Simulation summary

| Formula | Symmetry | Functional | Result |
|---|---|---|---|
| In4PAs3 | R-3m | DFT (PBEsol) | formation energy 0.0 eV/atom |
| magnesium cobalt phosphide MgCo6P4 | P-6m2 | BEEF-vdW | density of states within about 0.4 eV of the Fermi level 0.613 states/eV per atom |